Simulation summary

Calculations on Sb_{Se} (site 1 of 3) in Mo2Nb2S5Se3 (P1) (1 in 6) with rVV10 yield a near-Fermi-level density of states (DOS, window half-width ≈ 0.4 eV) of 0.597 states/eV per atom.

With optB88-vdW, we obtain for Ge2TaTi2Zr (P4mm) a near-Fermi-level density of states (DOS, window half-width ≈ 0.4 eV) of 0.721 states/eV per atom.

With optPBE-vdW, we obtain for LaSiZr (P4/nmm) a near-Fermi-level density of states (DOS, window half-width ≈ 0.4 eV) of 1.210 states/eV per atom.

With HSE06, we obtain for CoGa5U (P4/mmm) a near-Fermi-level density of states (DOS, window half-width ≈ 0.4 eV) of 0.438 states/eV per atom.

Calculations on NbSnS2Se2 (C2/m) with r²SCAN+rVV10 yield a near-Fermi-level density of states (DOS, window half-width ≈ 0.4 eV) of 0.310 states/eV per atom.

With r²SCAN+SOC, we obtain for Pd substituting for Au (next to 2 Au and 8 Cu) in Au5Cu4Al (P4/mmm) (1 in 20) a near-Fermi-level density of states (DOS, window half-width ≈ 0.4 eV) of 0.286 states/eV per atom.

Calculations on P_{As} in AsCu3Pd4 (I4/mmm) (1 in 4) with PBEsol yield a near-Fermi-level density of states (DOS, window half-width ≈ 0.4 eV) of 0.425 states/eV per atom.

Calculations on BaZn5 (Cmcm) with optB88-vdW yield a near-Fermi-level density of states (DOS, window half-width ≈ 0.4 eV) of 0.398 states/eV per atom.

With HSE06, we obtain for Co8Fe2MnNi (Cmm2) a near-Fermi-level density of states (DOS, window half-width ≈ 0.4 eV) of 0.354 states/eV per atom, a DOS spin polarization near E_F of -45.84 % and a maximum local spin moment of 3.651 μ_B.

Calculations on Mn substituting for Ir in V6IrNi (Pm-3) (1 in 4) with PBEsol yield a near-Fermi-level density of states (DOS, window half-width ≈ 0.4 eV) of 0.976 states/eV per atom.

With MS-PBEl, we obtain for Y2NiCuC (P4/mmm) a near-Fermi-level density of states (DOS, window half-width ≈ 0.4 eV) of 0.612 states/eV per atom.

With r²SCAN+D3(BJ)-ATM, we obtain for a neutral H interstitial in V3P (I-4) (32-atom cell) a near-Fermi-level density of states (DOS, window half-width ≈ 0.4 eV) of 0.747 states/eV per atom.

With SCAN+rVV10, we obtain for Sn_{Al} in AlCo2Ta (Fm-3m) (1 in 8) a near-Fermi-level density of states (DOS, window half-width ≈ 0.4 eV) of 0.178 states/eV per atom, a DOS spin polarization near E_F of 98.07 %, a total spin magnetic moment of the cell of 17 μ_B and a maximum local spin moment of 1.214 μ_B.

With HSE06, we obtain for Cd_{In} (site 1 of 2) in AuIn3Mg12 (P4/mmm) (1 in 6) (remark: doubtful) a near-Fermi-level density of states (DOS, window half-width ≈ 0.4 eV) of 0.385 states/eV per atom.

Calculations on AuCuGe2Sr (I-4m2) with r²SCAN-L yield a near-Fermi-level density of states (DOS, window half-width ≈ 0.4 eV) of 0.332 states/eV per atom.

With r²SCAN+SOC, we obtain for a neutral Ir-on-Pt antisite (next to 6 Ir, 2 Pt and 4 Ti) in Ti2Ir3Pt3 (Pmmm) (32-atom cell) a near-Fermi-level density of states (DOS, window half-width ≈ 0.4 eV) of 0.445 states/eV per atom.

With PBEsol, we obtain for Nb3Ru (P4/mmm) a near-Fermi-level density of states (DOS, window half-width ≈ 0.4 eV) of 0.623 states/eV per atom.

With rev-vdW-DF2, we obtain for Cd_{Ga} in GaGe3Ni4Sc2 (P-4m2) (1 in 4) a near-Fermi-level density of states (DOS, window half-width ≈ 0.4 eV) of 0.644 states/eV per atom.

Calculations on Mo2N6TiZr3 (P-1) with MS-B86bl yield a near-Fermi-level density of states (DOS, window half-width ≈ 0.4 eV) of 0.393 states/eV per atom.

Calculations on Hf substituting for Ti in TiNb2Mo5 (I4/mmm) (1 in 4) with r²SCAN+SOC yield a near-Fermi-level density of states (DOS, window half-width ≈ 0.4 eV) of 0.755 states/eV per atom.

With MS-B86bl, we obtain for PdRh3Y4 (P4/mmm) a near-Fermi-level density of states (DOS, window half-width ≈ 0.4 eV) of 0.512 states/eV per atom.

With PBEsol, we obtain for Cu6NiRh (P4/mmm) a near-Fermi-level density of states (DOS, window half-width ≈ 0.4 eV) of 0.799 states/eV per atom.

With HSE12, we obtain for CaCo4La (F-43m) (remark: doubtful: the run may have ended in a false, metastable or unconverged electronic or spin state) a near-Fermi-level density of states (DOS, window half-width ≈ 0.4 eV) of 0.498 states/eV per atom, a DOS spin polarization near E_F of -58.10 % and a maximum local spin moment of 1.641 μ_B.

Calculations on V_{Co}^{0} (site 1 of 3) in Al4Co5Mn (P4/mmm) (40-atom cell) with vdW-DF2 yield a near-Fermi-level density of states (DOS, window half-width ≈ 0.4 eV) of 0.573 states/eV per atom, a DOS spin polarization near E_F of 36.31 %, a total spin magnetic moment of the cell of 18.33 μ_B and a maximum local spin moment of 2.788 μ_B.

With BEEF-vdW, we obtain for C_{i}^{0} in CS4Sc8 (R-3m) (26-atom cell) a near-Fermi-level density of states (DOS, window half-width ≈ 0.4 eV) of 0.521 states/eV per atom.

With r²SCAN+SOC, we obtain for Pt substituting for Pd (4-fold site) in Ba2YPd3Sb4 (C222) (1 in 9) a near-Fermi-level density of states (DOS, window half-width ≈ 0.4 eV) of 0.355 states/eV per atom.

With BEEF-vdW, we obtain for Y6CoCu5 (C2/m) a near-Fermi-level density of states (DOS, window half-width ≈ 0.4 eV) of 0.754 states/eV per atom.

Calculations on As_{Si} (10-fold site) in MoSi2 (Pnma) (1 in 16) with PBEsol yield a near-Fermi-level density of states (DOS, window half-width ≈ 0.4 eV) of 0.134 states/eV per atom.

With HSE06+D3(BJ), we obtain for HfS2Se2Te2Zr2 (Cm) a near-Fermi-level density of states (DOS, window half-width ≈ 0.4 eV) of 0.114 states/eV per atom.

With r2SCAN, we obtain for Sn_{Bi} in BiGe2Y2 (P4/mbm) (1 in 6) a near-Fermi-level density of states (DOS, window half-width ≈ 0.4 eV) of 0.471 states/eV per atom.

With PBEsol, we obtain for CCoY (P42/mmc) a near-Fermi-level density of states (DOS, window half-width ≈ 0.4 eV) of 0.694 states/eV per atom, a DOS spin polarization near E_F of -21.09 % and a maximum local spin moment of 0.300 μ_B.

With rMS-RPBEl, we obtain for V_{Ag}^{0} in AgAl5Ga (P4/mmm) (28-atom cell) a near-Fermi-level density of states (DOS, window half-width ≈ 0.4 eV) of 0.417 states/eV per atom.